Calculations on IrPdSn₂ [Pmc2₁] with r2SCAN yield an electric field gradient (EFG) Vzz at palladium nuclei of -7.12 ×10²¹ V/m², an asymmetry parameter η of the Pd EFG tensor of 0.36, an unsigned quadrupole coupling constant (QCC) of Pd of 114 MHz and a frequency of the uppermost Pd NQR line of 33.3 MHz.